| formula | space group | method | remark | energy of mixing from Co2Pt2Ni3 and Co2Pt2Rh3 in the R3m structure [meV/atom] |
|---|---|---|---|---|
| Rh<sub>5</sub>NiPt<sub>4</sub>Co<sub>4</sub> | Pm | BEEF-vdW | doubtful: it includes the strain energy of another functional's geometry | 1.92 |